Calculated properties

With TM, we obtain for MnGe2 (manganese germanide) [P4/mmm] (spin-restricted) (remark: doubtful: it includes the strain energy of another functional's geometry) an energy difference ΔE with respect to the ferromagnetically initialised state of 75.92 meV per Mn atom.
With BLYP+U, we obtain for ZnCdMnNbO6 [P1] (spin-restricted) (remark: doubtful: it includes the strain energy of another functional's geometry) an energy difference ΔE with respect to the ferromagnetically initialised state of 2927 meV per Mn atom.
Calculations on Ba2MnZn2As2O2 [I4/mmm] (alternating spin-up and spin-down (101) planes) with N12 (remark: doubtful: it includes the strain energy of another functional's geometry) yield an energy difference ΔE with respect to the ferromagnetically initialised state of 36.51 meV per Mn atom.
Calculations on MnO4 (manganese oxide) [P2/m] (alternating spin-up and spin-down (001) planes) with TM (remark: doubtful: it includes the strain energy of another functional's geometry) yield an energy difference ΔE with respect to the ferromagnetically initialised state of 266.8 meV per Mn atom.
With LAK, we obtain for Mn2Ga2S5 (manganese gallium sulfide) [P-3m1] (spin-restricted) (remark: doubtful: it includes the strain energy of another functional's geometry) an energy difference ΔE with respect to the ferromagnetically initialised state of 2907 meV per Mn atom.
Calculations on ordered MnGa0.25Al0.75 [Pmmm] (spin-restricted) with WC (remark: doubtful: it includes the strain energy of another functional's geometry) yield an energy difference ΔE with respect to the ferromagnetically initialised state of 313.7 meV per Mn atom.
Calculations on intermetallic Sc5MnPd4 [P4/mmm] (alternating spin-up and spin-down (001) planes) with MS0 (remark: doubtful: it includes the strain energy of another functional's geometry) yield an energy difference ΔE with respect to the ferromagnetically initialised state of -37.50 meV per Mn atom.
Calculations on Zr5MnSb3 [P63/mcm] (no spin) with MS-B86bl (remark: doubtful: it includes the strain energy of another functional's geometry) yield an energy difference ΔE with respect to the ferromagnetically initialised state of 168.0 meV per Mn atom.